MACE-MPA-0+D3(BJ) (machine-learned potential) predicts that a 2D sheet of InSbSeTe2 (No. 160) (1 layer) has an energy of cleavage of 0.5 J/m^2.

PBE+D3(BJ) predicts that a sheet of SbVSe4 (P2/m) (1 layer) has an energy of cleavage of 0.5 J/m^2.

PBE+D3(BJ) predicts that a 2D sheet of HfVSe4 (No. 12) (1 layer) has an energy of cleavage of 0.5 J/m^2.

PBE+D3(BJ) predicts that a sheet of BiSbTe3 (P2/m) (2 layers) has an energy of cleavage of 0.5 J/m^2.